Simulation summary

vdW-DF2 run on Co2InS2 [I4/mmm] (remark: doubtful: it includes the strain energy of another functional's geometry) finished: formation energy per atom = -0.19 eV/atom
r2SCAN run on Au3GaSe4 [I-42m] finished: density of states within about 0.4 eV of the Fermi energy = 0.499 states/eV per atom
LDA run on rock-salt InSe [Fm-3m] finished: density of states within about 0.4 eV of the Fermi energy = 0.461 states/eV per atom
RPA@r²SCAN run on NbSiC2 [Pmc21] finished: formation energy per atom = 0.09 eV/atom